Computed values

The recoil ejection of SiF from the surface of OH/H-terminated Si(100)-(2×1) (one of each per dimer, all OH on the same side of the row) after replacement of 0.8 OH per nm² by F (kick along the outward normal to the group SiF as a whole, which has 3 Si-Si bonds to the surface and whose Si lies 2.11 Å below the highest atom, 1.18 nm² cell at 0 K, one trajectory after a recoil of 8.701 eV) was studied in r2SCAN molecular dynamics, where its largest slab-atom displacement at the moment the ejected SiF comes clear equals 1.01 Å. Within r2SCAN molecular dynamics, the recoil ejection of GaF from the surface of GaN(101̄0):F,H (F on each top Ga, H on each top N) (kick along the outward normal to the group GaF as a whole, which has 3 Ga-N bonds to the surface and whose Ga lies 1.60 Å below the highest atom, 0.99 nm² cell at 0 K, one trajectory after a recoil of 11.17 eV) is found to have a largest slab-atom displacement at the moment the ejected GaF comes clear of 0.79 Å.